{"compound": "iridium oxide (IrO2)", "space_group": "P42/mnm, #136", "system": "W solute, element-rich limits at μ_i = μ_i(pure element) or where a vacancy formation energy reaches zero, other compounds neglected", "method": "r²SCAN", "remark": "this method missed its lab check; this route is in doubt", "equilibrium activation energy for diffusion by the Ir vacancy mechanism, relative to its most stable site (Ir-rich limit) [eV]": 7.53, "O-rich equilibrium activation enthalpy of diffusion via V_Ir, with its most stable site as the zero of energy [eV]": 4.68}